How well do first-principles methods describe hcp Gd (P63/mmc)?

Poisson's ratio
- calculated, BEEF-vdW: 0.236
- calculated, r2SCAN0: 0.203
- calculated, BLYP: 0.243
- calculated, HSEsol: 0.212
- calculated, r2SCANh: 0.21
- calculated, PBE: 0.232
- calculated, PBE0: 0.197
- calculated, r²SCAN: 0.224
- calculated, optB88-vdW: 0.246
- calculated, LDA: 0.251
- calculated, PBEsol: 0.237
- calculated, AM05: 0.226
- calculated, B3LYP: 0.223
- calculated, HSE06: 0.206
- lab: 0.259 (hcp, 300 K)
- lab: 0.254 (hcp)
- lab: 0.26 (298 K)

Cohesive energy
- calculated, r2SCAN+rVV10: 4.29 eV/atom
- calculated, r²SCAN: 4.02 eV/atom
- lab: 397.5 kJ/mol, or 4.12 eV per atom (atomisation enthalpy)

C11
- calculated, LDA: 79.4 GPa
- calculated, PBE+D3: 74.3 GPa
- calculated, vdW-DF3-opt2: 72.3 GPa
- calculated, r²SCAN: 75.6 GPa
- calculated, RPBE: 62.5 GPa
- calculated, BLYP: 61.7 GPa
- calculated, HSE06: 78.5 GPa
- calculated, PBE: 67.6 GPa
- calculated, optB86b-vdW: 72.2 GPa
- calculated, rVV10: 71.7 GPa
- calculated, AM05: 71.7 GPa
- calculated, PBE0: 82.9 GPa
- calculated, PBEsol: 74.3 GPa
- calculated, r2SCAN+D4: 76.9 GPa
- lab: 67.8 GPa (hexagonal, single crystal, 298 K)
- lab: 66.7 GPa (hcp, single crystal, 298 K)
- lab: 67.83 GPa (single crystal, 300 K)
- lab: 66.67 GPa (hexagonal, single crystal, 298 K)